First-principles data

At the harmonic transition-state theory on RPBE//rev-vdW-DF2 level, the elementary step CH2CHCH2O* + O* → CH2CHCHO* + OH* on Ni(111) shows a log₁₀(k1/s⁻¹), forward step, per site with θ = 1 for each adsorbed reactant, T = 200 °C of 1.6, a log₁₀(k1/s⁻¹), forward step, per site with θ = 1 for each adsorbed reactant, T = 300 °C of 3.6, a log₁₀(k1/s⁻¹), forward step, per site with θ = 1 for each adsorbed reactant, T = 400 °C of 5.1 and a log10 of the reverse rate constant in s⁻¹ at 300 °C, per site at unit coverages of 1.2.

According to harmonic transition-state theory on rev-vdW-DF2, the reaction HF* → F* + H* on Al/Ir-terminated IrAl(110) precovered with 11.7 F per nm² (1.02 nm² cell) (remark: this method missed its lab check on clean surfaces' barriers; the surface itself rearranges; the layer rearranges into a lower form than its reference; the layer has a lower arrangement that the search missed; counts from the reactant's rearranged layer; the top may be too high, as its layer is in a higher form than the reactant's; may include a further rebuilding of the surface) has a log10 of the rate constant of the forward reaction in s⁻¹ at 200 °C of 7.7, a log10 of the rate constant of the forward reaction in s⁻¹ at 300 °C of 8.7 and a log10 of the rate constant of the forward reaction in s⁻¹ at 400 °C of 9.4.

At the harmonic transition-state theory on RPBE//rev-vdW-DF2 level, SiCl4(ads) → SiCl3(ads) + Cl(ads) on Si-terminated NbSi2(10-12) at an Cl precoverage of 9.1 nm⁻² (supercell area of 1.53 nm²) (remark: the surface itself rearranges; the layer rearranges into a lower form than its reference; the layer has a lower arrangement that the search missed; the barrier may be too high, as the path starts above the reactants' lowest state; counts from the reactant's rearranged layer; the top may be too high, as its layer is in a higher form than the reactant's; the search may have missed a lower arrangement of the layer; may include a further rebuilding of the surface; the barrier may be too low, as DFT didn't follow the whole path; may be too fast, as any rise to the separated fragments isn't counted; the reactant is unbound in this method, so this means little) shows a log10 of the rate constant of the forward reaction in s⁻¹ at 200 °C of -17.7, a log10 of the rate constant of the forward reaction in s⁻¹ at 300 °C of -12.4 and a log10 of the rate constant of the forward reaction in s⁻¹ at 400 °C of -8.6.

According to harmonic transition-state theory on r2SCAN+rVV10//rev-vdW-DF2, the reaction Al(N(CH3)2)(acac)* → Al(acac)* + N(CH3)2* on Al/Cu-terminated η2-CuAl(001) (axes b < c < a) (acac: acetylacetonate) (remark: the same calculation in rev-vdW-DF2 missed its lab check on barriers; the saddle has no imaginary mode on a rigid slab) has a log10 of the rate constant of the forward reaction in s⁻¹ at 200 °C of -1.6, a log10 of the rate constant of the forward reaction in s⁻¹ at 300 °C of 1.1, a log10 of the rate constant of the forward reaction in s⁻¹ at 400 °C of 2.9 and a log10 of the reverse rate constant in s⁻¹ at 300 °C, per site at unit coverages of 8.1.

According to harmonic transition-state theory on optB88-vdW//rev-vdW-DF2, the reaction Mo((CH3)3CN)2(N(CH3)2)2* → Mo(CH3C(CH2)(CH3)N)((CH3)3CN)(N(CH3)2)2* + H* on Mo(321) precovered with 1.8 (CH3)3CN per nm² (supercell area of 1.67 nm²) (remark: the same calculation in rev-vdW-DF2 missed its lab check on clean surfaces' barriers; it may split as it lands; may be too fast, as any rise to the separated fragments isn't counted) has a log10 of the rate constant of the forward reaction in s⁻¹ at 200 °C of 6.8, a log10 of the rate constant of the forward reaction in s⁻¹ at 300 °C of 7.7 and a log10 of the rate constant of the forward reaction in s⁻¹ at 400 °C of 8.3.

According to harmonic transition-state theory on RPBE//rev-vdW-DF2, the elementary step CH3C(O)2CHC(CH2)O* + O* → CH3C(O)2CHC(CH)O* + OH* on Rh(100) has a log₁₀(k1/s⁻¹), forward step, per site with θ = 1 for each adsorbed reactant, T = 200 °C of -0.6, a log₁₀(k1/s⁻¹), forward step, per site with θ = 1 for each adsorbed reactant, T = 300 °C of 1.7, a log₁₀(k1/s⁻¹), forward step, per site with θ = 1 for each adsorbed reactant, T = 400 °C of 3.3 and a log10 of the reverse rate constant in s⁻¹ at 300 °C, per site at unit coverages of 2.6.

According to harmonic transition-state theory on RPBE//rev-vdW-DF2, the reaction SiF3* → SiF2* + F* on Mo/Si-terminated tetragonal MoSi2(110) has a log10 of the rate constant of the forward reaction in s⁻¹ at 200 °C of 4.3, a log10 of the rate constant of the forward reaction in s⁻¹ at 300 °C of 5.8, a log10 of the rate constant of the forward reaction in s⁻¹ at 400 °C of 6.9 and a log10 of the reverse rate constant in s⁻¹ at 300 °C, per site at unit coverages of 11.2.

At the harmonic transition-state theory on rev-vdW-DF2 level, bond scission in SiH2Cl2* yielding SiH2Cl* + Cl* on Si-terminated TaSi2(10-12) after adsorption of an additional 11.8 Si atoms nm⁻² (supercell area of 1.53 nm²) (remark: this method missed its lab check on clean surfaces' barriers) shows a log10 of the rate constant of the forward reaction in s⁻¹ at 200 °C of 5.7, a log10 of the rate constant of the forward reaction in s⁻¹ at 300 °C of 6.9, a log10 of the rate constant of the forward reaction in s⁻¹ at 400 °C of 7.6, a log10 of the reverse rate constant in s⁻¹ at 300 °C, per site at unit coverages of -1.9 and a log10 of the reactive sticking probability at 300 °C of -5.0.

According to harmonic transition-state theory on optB88-vdW//rev-vdW-DF2, CH3CH2OH* → CH2CH2OH* + H* on Ir(111) already carrying 7.8 × 10¹⁴ Cl adatoms/cm² (supercell area of 1.03 nm²) (remark: the same calculation in rev-vdW-DF2 missed its lab check on clean surfaces' barriers; the layer rearranges into a higher form than its reference, and a lower one may exist; the barrier may be too high, as the path starts above the reactants' lowest state; the search may have missed a lower arrangement of the layer) has a log10 of the rate constant of the forward reaction in s⁻¹ at 200 °C of -3.4, a log10 of the rate constant of the forward reaction in s⁻¹ at 300 °C of -0.9, a log10 of the rate constant of the forward reaction in s⁻¹ at 400 °C of 1.0 and a log10 of the reverse rate constant in s⁻¹ at 300 °C, per site at unit coverages of 8.6.

According to harmonic transition-state theory on optB88-vdW//rev-vdW-DF2, the reaction N2O* → NO* + N* on Ru(0001) precovered with 0.6 cymene per nm² (1.59 nm² cell, cymene: p-cymene) (remark: the same calculation in rev-vdW-DF2 missed its lab check on clean surfaces' barriers) has a log10 of the rate constant of the forward reaction in s⁻¹ at 200 °C of 12.1, a log10 of the rate constant of the forward reaction in s⁻¹ at 300 °C of 12.2, a log10 of the rate constant of the forward reaction in s⁻¹ at 400 °C of 12.3 and a log10 of the reverse rate constant in s⁻¹ at 300 °C, per site at unit coverages of -7.5.

According to harmonic transition-state theory on optB88-vdW//rev-vdW-DF2, the reaction MoBr4* → MoBr3* + Br* on Si-terminated Mo3Si(110) precovered with 5.9 I per nm² (1.35 nm² cell) (remark: the same calculation in rev-vdW-DF2 missed its lab check on clean surfaces' barriers; an adsorbed state may be short-lived; may be too fast, as any rise to the separated fragments isn't counted) has a log10 of the rate constant of the forward reaction in s⁻¹ at 200 °C of 5.2, a log10 of the rate constant of the forward reaction in s⁻¹ at 300 °C of 6.2 and a log10 of the rate constant of the forward reaction in s⁻¹ at 400 °C of 7.0.

At the harmonic transition-state theory on RPBE//rev-vdW-DF2 level, the reaction NiCp(NO)* → Ni(NO)* + (Cp)* on Al/Ni-terminated NiAl(110) precovered with 22.4 Ni per nm² (0.94 nm² cell) (remark: the surface itself rearranges; the layer rearranges into a higher form than its reference, and a lower one may exist; an adsorbed state may be short-lived; only an estimate, as no saddle converged; may be too fast, as any rise to the separated fragments isn't counted) shows a log10 of the rate constant of the forward reaction in s⁻¹ at 200 °C of 5.4, a log10 of the rate constant of the forward reaction in s⁻¹ at 300 °C of 6.6 and a log10 of the rate constant of the forward reaction in s⁻¹ at 400 °C of 7.5.